Calculated properties

Compound  Space group  Functional  Result
Cd5Be3Se4Te4  R3m, #160  MACE-MPA-0 (machine-learned potential)  shear modulus (Hill average) 14.25 GPa; Young's modulus (Hill average) 38.76 GPa; elastic constant C11 61.64 GPa; elastic constant C12 35.84 GPa; elastic constant C13 31.62 GPa; elastic constant C33 101.1 GPa
Zr2AuAg  Cmmm, #65  PET-OMat-S (machine-learned potential)  shear modulus (Hill average) 25.04 GPa; Young's modulus (Hill average) 69.36 GPa; Poisson's ratio (Hill average) 0.385; longitudinal speed of sound in a polycrystal 3.609 km/s; transverse speed of sound in a polycrystal 1.562 km/s; elastic Debye temperature 194.5 K
ordered Cd0.5Hg0.25Zn0.25Se  P3m1, #156  PET-MAD-S 1.6+D3(BJ) (machine-learned potential)  shear modulus (Hill average) 16.71 GPa; Young's modulus (Hill average) 45.31 GPa; elastic constant C11 73.31 GPa; elastic constant C12 42.02 GPa; elastic constant C13 37.29 GPa; elastic constant C33 92.73 GPa
LaCuAl2Ga  I4mm, #107  MACE-MPA-0 (machine-learned potential)  shear modulus (Hill average) 51.25 GPa; Young's modulus (Hill average) 125.4 GPa; elastic constant C11 135.6 GPa; elastic constant C12 33.10 GPa; elastic constant C13 55.38 GPa; elastic constant C33 122.7 GPa
Mg3CdO4  Imm2  MACE-MPA-0 (machine-learned potential)  shear modulus (Hill average) 40.00 GPa; Young's modulus (Hill average) 106.8 GPa; Poisson's ratio (Hill average) 0.334; longitudinal speed of sound in a polycrystal 6.231 km/s; transverse speed of sound in a polycrystal 3.108 km/s; elastic Debye temperature 447.4 K
Ba3MgO4  R-3c  PBEsol  shear modulus (Hill average) 32.31 GPa; Young's modulus (Hill average) 84.98 GPa; elastic constant C11 130.4 GPa; elastic constant C12 58.89 GPa; elastic constant C13 53.31 GPa; elastic constant C33 103.3 GPa
Ag2Co5  I4/mmm, #139  MACE-MPA-0 (machine-learned potential)  shear modulus (Hill average) 44.66 GPa; Young's modulus (Hill average) 120.3 GPa; elastic constant C11 220.7 GPa; elastic constant C12 57.67 GPa; elastic constant C13 120.6 GPa; elastic constant C33 139.8 GPa
Mg2SnPbPAs3  P1  PET-OMAD-S (machine-learned potential)  shear modulus (Hill average) 19.65 GPa; Young's modulus (Hill average) 51.81 GPa; highest zone-centre vibration of the computed cell 335.0 cm⁻¹; energy of mixing from Mg2Sn2PAs3 and Mg2Pb2PAs3 in the C2 structure 1.517 meV/atom; Poisson's ratio (Hill average) 0.318; longitudinal speed of sound in a polycrystal 3.937 km/s
BeCd3SeTe3  Amm2, #38  MACE-MPA-0 (machine-learned potential)  shear modulus (Hill average) 15.69 GPa; Young's modulus (Hill average) 41.98 GPa; highest zone-centre vibration of the computed cell 431.9 cm⁻¹; Poisson's ratio (Hill average) 0.338; longitudinal speed of sound in a polycrystal 3.445 km/s; transverse speed of sound in a polycrystal 1.705 km/s
Mo4GaC2As  P-6m2  PET-OMAD-S (machine-learned potential)  shear modulus (Hill average) 72.18 GPa; Young's modulus (Hill average) 192.5 GPa; elastic constant C11 264.2 GPa; elastic constant C12 131.5 GPa; elastic constant C13 169.2 GPa; elastic constant C33 270.0 GPa
HfNb2TiC4  P2/m  PET-OMat-S (machine-learned potential)  shear modulus (Hill average) 173.4 GPa; Young's modulus (Hill average) 426.0 GPa; Poisson's ratio (Hill average) 0.228; longitudinal speed of sound in a polycrystal 7.663 km/s; transverse speed of sound in a polycrystal 4.550 km/s; elastic Debye temperature 666.5 K
PtSnS  Pca21  PBEsol  shear modulus (Hill average) 66.94 GPa; Young's modulus (Hill average) 172.1 GPa; Poisson's ratio (Hill average) 0.285; longitudinal speed of sound in a polycrystal 4.706 km/s; transverse speed of sound in a polycrystal 2.579 km/s
InSnSb  P63mc, #186  PET-OMAD-S (machine-learned potential)  shear modulus (Hill average) 15.21 GPa; Young's modulus (Hill average) 40.01 GPa; elastic constant C11 50.28 GPa; elastic constant C12 29.91 GPa; elastic constant C13 29.97 GPa; elastic constant C33 45.11 GPa
BaMgBiF  P4/nmm, #129  PBEsol  shear modulus (Hill average) 23.52 GPa; Young's modulus (Hill average) 58.84 GPa; elastic constant C11 83.76 GPa; elastic constant C12 18.26 GPa; elastic constant C13 28.86 GPa
Ta4Pt3  P6/mmm, #191  EAM (force field)  shear modulus (Hill average) 48.91 GPa; Young's modulus (Hill average) 134.7 GPa; elastic constant C11 264.0 GPa; elastic constant C12 148.6 GPa; elastic constant C13 133.8 GPa; elastic constant C33 284.2 GPa
Mo2Ru3Ni  P3m1  PET-OMat-S (machine-learned potential)  shear modulus (Hill average) 99.52 GPa; Young's modulus (Hill average) 263.5 GPa; elastic constant C11 369.5 GPa; elastic constant C12 204.4 GPa; elastic constant C13 166.6 GPa; elastic constant C33 431.5 GPa